Computed values

[r²SCAN] beta-Si3N4 (space group P63/m), O on N's site next to O on N's site, in its lowest form at each charge (remark: the pair may not be bound; not checked against measurements): lowest principal value of the elastic dipole (positive if it expands the crystal) (charge +2, Fermi level at the valence band top) = -3.6 eV, middle principal value of the elastic dipole (positive if it expands the crystal) (charge +2, Fermi level at the valence band top) = -3.6 eV, highest principal value of the elastic dipole (positive if it expands the crystal) (charge +2, Fermi level at the valence band top) = -2.7 eV
[r²SCAN + T-matrix and Boltzmann transport] α-Al2O3, C atom occupying an O lattice site, charge state -2, free-carrier scattering neglected, defect concentration 1 × 10²⁰ cm⁻³, directionally averaged (remark: this method missed its lab check on dopants that give free carriers; the defect's scattering is probably a little low; the change in the bonds probably reaches beyond the atoms calculated): reduction of the lattice thermal conductivity at 300 K = 14 %, added thermal resistivity at 300 K = 4.1 m K/kW
[HSE06 ΔSCF] Al2O3 layer on the (110) surface of In0.5Ga0.5As, O atom (bonded to 3 Al at 1.75 to 1.80 Å; 5.2 Å into the amorphous Al2O3 from the interface) in a stack (remark: atoms' shifts narrowly missed their lab check; one small model of the interface; the alloy is an ordered stand-in): core-level O 1s binding-energy shift (relative to the mean line inside the amorphous Al2O3) = -0.69 eV
[r²SCAN+rVV10] bare Cu(111) following iodine adsorption, 13.7 × 10¹⁴ cm⁻² I added, periodic surface cell, 0.66 nm² in area (remark: a rebuilt layer, which a real surface needn't reach; r2SCAN+rVV10's magnetism here may be an artefact): mean Bader charge before the modification (lifted surface Cu bonded to 3 I of the added atoms) = -0.03 e, mean Bader charge after the modification (lifted surface Cu bonded to 3 I of the added atoms) = 0.43 e, mean length of the intact back bonds to Cu before the modification (lifted surface Cu bonded to 3 I of the added atoms) = 2.517 Å, mean length of the intact back bonds to Cu after the modification (lifted surface Cu bonded to 3 I of the added atoms) = 2.455 Å